(0 1 0) GaAl3N2P2 surface (space group No. 8), 5.2 Å film | PET-OMAD-S (machine-learned potential) | surface energy: 0.78 J m⁻²